Calculated properties

Within EV93, magnesium metasilicate in P2<sub>1</sub>/c (biaxial ε<sub>∥</sub> = +2%, (100) plane) is found to have an average electron effective mass of 0.45 m_0.
Within DFT (PBEsol), Y<sub>2</sub>Ag<sub>2</sub>HfZrS<sub>8</sub> in C2/m is found to have a volume of 22.6 A^3/atom.
boron nitride in Fmm2 (under +3% shear between [100] and [010]) was studied in HSE06+BSE, where its energy of the first bright exciton equals 5.051 eV and its index of refraction n at a wavelength of 589 nm accounting for electron-hole attraction equals 2.203. When unstrained BN (cubic (zincblende), F-43m) is measured, the refractive index is 2.117 (at 589 nm, 300 K).
Within DFT (PBEsol), H6InGaN2F6 in Cm (-1% biaxial strain in the (001) plane) is found to have an average electron effective mass of 0.55 m_0.